Computed values

Within r2SCAN, AuCrMg2 (C2/m, #12) is found to have a mean atomic volume of 19 Å^3/atom.
Al2AgCr (Pmm2, #25) was studied in r2SCAN, where its mean atomic volume equals 15 Å^3/atom.
CoAg4S3 (I4/mmm, #139) was studied in r²SCAN+rVV10, where its mean atomic volume equals 17 Å^3/atom.
Within r2SCAN, MgCu4O3 (P-1, #2) is found to have a mean atomic volume of 12 Å^3/atom.
BiTiO3 (P-1) was studied in r²SCAN+U+rVV10, where its mean atomic volume equals 14 Å^3/atom.
ZnNiP (Pnma, #62) was studied in r²SCAN+rVV10, where its mean atomic volume equals 13 Å^3/atom.
LaNbO (P4/nmm) was studied in r2SCAN, where its mean atomic volume equals 18 Å^3/atom.
Within r2SCAN, Ru3FeMg6 (R32, #155) is found to have a mean atomic volume of 16 Å^3/atom.
ScAsF8 (C2/c, #15) was studied in r²SCAN+rVV10, where its mean atomic volume equals 15 Å^3/atom.
BeMn6Nb6Si3As2 (P3, #143) was studied in r2SCAN, where its mean atomic volume equals 14 Å^3/atom.
Within r²SCAN+U+rVV10, iron(III) tantalate (P2/c, #13) is found to have a mean atomic volume of 11 Å^3/atom.
Within r²SCAN+rVV10, RuSc2FeTe6 (R-3, #148) is found to have a mean atomic volume of 26 Å^3/atom.
Sn2Mn2O5 (P6_3/mmc, #194) was studied in r²SCAN+U+rVV10, where its mean atomic volume equals 14 Å^3/atom.
SrTeF6 (R-3, #148) was studied in r2SCAN, where its mean atomic volume equals 14 Å^3/atom.
Ta5N3 (P31m, #157) was studied in r2SCAN, where its mean atomic volume equals 13 Å^3/atom.
Cr11Ta4Ti2Si (P-3m1, #164) was studied in r2SCAN, where its mean atomic volume equals 13 Å^3/atom.
Si3BP5 (P2_1, #4) was studied in r²SCAN+rVV10, where its mean atomic volume equals 17 Å^3/atom.
Ni3Si2 (Cmcm, #63) was studied in r2SCAN, where its mean atomic volume equals 11 Å^3/atom.
Within r²SCAN+rVV10, BiInWSe5 (C2/m) is found to have a mean atomic volume of 31 Å^3/atom.
Ti3Si (I-4, #82) was studied in r2SCAN, where its mean atomic volume equals 16 Å^3/atom.
molybdenum sesquioxide (Pbcn, #60) was studied in r2SCAN, where its mean atomic volume equals 10 Å^3/atom.
AgCuFeCrO4 (Pmc21) was studied in r²SCAN+U, where its mean atomic volume equals 12 Å^3/atom.
GaPtSi2 (P-3m1, #164) was studied in r2SCAN, where its mean atomic volume equals 17 Å^3/atom.
TaYPbSrO6 (P4_2/n, #86) was studied in r2SCAN, where its mean atomic volume equals 14 Å^3/atom.